titanium(IV) oxide(B) [C2/m, no. 12], (001) biaxial strain, ε = +2.4% | GFN1-xTB (tight binding) | strain-induced change in total energy: 10.29 meV/atom | mean in-plane stress σ_∥ (positive = tensile): 6.107 GPa
W2MoSi6 [C222], +0.5% biaxial strain in the (100) plane | PET-OMAD-S (machine-learned potential) | strain-induced change in total energy: 0.982 meV/atom | mean in-plane stress σ_∥ (positive = tensile): 2.300 GPa
rhombohedral Al5As4P [R3m, no. 160], +1% equibiaxial strain in (0001), other strain components zero | PET-OMat-S (machine-learned potential) | strain-induced change in total energy: 2.474 meV/atom | mean in-plane stress σ_∥ (positive = tensile): 1.679 GPa
Tl-1201 (Ba2CuO5Tl), (001) biaxial strain, ε = +1% | MACE-MPA-0 (machine-learned potential) | strain-induced change in total energy: 1.488 meV/atom | mean in-plane stress σ_∥ (positive = tensile): 1.458 GPa
orthorhombic lead metatantalate (PbTa2O6) [Pnma, no. 62], +1.6% [001] uniaxial strain | PET-OMAD-S (machine-learned potential) | strain-induced change in total energy: 1.549 meV/atom | applied uniaxial stress (σ > 0 for tension): 2.317 GPa
orthorhombic Al6As6GaP [Imm2, no. 44], strained +1.5% in shear between [010] and [100] | PET-OMat-S+D3(BJ) (machine-learned potential) | strain-induced change in total energy: 0.493 meV/atom | shearing stress: 0.434 GPa
monoclinic Al8BaZr [C2/m, no. 12], +3.6% [010] uniaxial strain | r²SCAN (remark: doubtful) | strain-induced change in total energy: 6.006 meV/atom
2H-SSeW, strained +3% in shear between [1-100] and [11-20] | GFN1-xTB (tight binding) | strain-induced change in total energy: 4.141 meV/atom | shearing stress: 2.494 GPa